SrAgGe2 (Pnma) was studied in r2SCAN meta-GGA, where its imaginary dielectric function ε2 (interband only) at 0.5 eV equals 20, its imaginary dielectric function ε2 (interband only) at 0.75 eV equals 17, its imaginary dielectric function ε2 (interband only) at 1 eV equals 13, its imaginary dielectric function ε2 (interband only) at 1.25 eV equals 13, its imaginary dielectric function ε2 (interband only) at 1.5 eV equals 16 and its imaginary dielectric function ε2 (interband only) at 2 eV equals 13.